First-principles data

Within OFR2, epsilon-iron carbide is found to have a formation energy of 0.1 eV per atom. Measurements on Fe3C (orthorhombic, Pnma) find a formation enthalpy of 5.98 kcal/mol (298 K).

Ag6Ni16As7 in Fm-3m, #225 was studied in r2SCAN, where its formation energy equals -0.1 eV per atom.

Within HSEsol, ZnMg13Ge14Sb27P in P1, #1 is found to have a formation energy of -0.1 eV per atom.

Within r2SCAN, Cs13Pd5C12 in R-3 is found to have a formation energy of 0.0 eV per atom.

Co3LaKGe3 in P4/nmm, #129 was studied in PBEsol, where its formation energy equals -0.4 eV per atom.

Within r2SCAN, orthorhombic perovskite RhGdO3 is found to have a formation energy of -2.4 eV per atom.

Within r2SCAN, Ni6Pt in C2/m is found to have a formation energy of 0.0 eV per atom.

Within r2SCAN, SnNb2TaC2 in P63/mmc, #194 is found to have a formation energy of -0.5 eV per atom.

Sc4TeS4 in I4/m was studied in r2SCAN, where its formation energy equals -2.0 eV per atom.

Within r2SCAN, Al2PtNi in P4/mmm, #123 is found to have a formation energy of -0.8 eV per atom.

Within r2SCAN, MgSc4Al6O16 in C2/m is found to have a formation energy of -3.5 eV per atom.

β-ZnOHCl was studied in r2SCAN, where its formation energy equals -1.4 eV per atom.

Within r2SCAN, Zr24Na11N36 in Pmmm, #47 is found to have a formation energy of -1.5 eV per atom.

MoTi5Sc2N8 in C2/m, #12 was studied in r2SCAN, where its formation energy equals -1.8 eV per atom.

Nb3Ge2 in P4/mbm, #127 was studied in r2SCAN, where its formation energy equals -0.5 eV per atom.

Within r2SCAN, Ga2Ru2Ti in I4/mmm, #139 is found to have a formation energy of -0.6 eV per atom.

Within r²SCAN+rVV10, Sn3As2 in R-3m, #166 is found to have a formation energy of -0.1 eV per atom.

LuTe3 (lutetium tritelluride) in P21/m, #11 was studied in r²SCAN+D4, where its formation energy equals -0.9 eV per atom.

HfBa2O4 in I4/mmm, #139 was studied in PBEsol, where its formation energy equals -3.2 eV per atom.

Bi2SrO4 in C2/m, #12 was studied in HSE06, where its formation energy equals -1.7 eV per atom.

Sr3Ge2As4 in P2/m, #10 was studied in r2SCAN, where its formation energy equals -0.9 eV per atom.

Within r2SCAN, Al4Rh5Cr31 in P4/mmm, #123 is found to have a formation energy of -0.2 eV per atom.

BCN in Cc, #9 was studied in HSE06, where its formation energy equals -0.8 eV per atom.

Ag2Lu2Ba3O5Te2 in I4/mmm, #139 was studied in SCAN, where its formation energy equals -2.5 eV per atom.